DFT results

At the DFT-HSE06 level, NaSrHgBi [F-43m] shows a theoretical min. direct gap of 0.621 eV and a m_h* (harmonic average over directions) of 0.247 m_e.
According to MACE-MPA-0 (machine-learned potential), Ca4Ti3O10 [I4/mmm] has a softest optical mode frequency at q = 0 (negative if unstable) of -106.3 1/cm.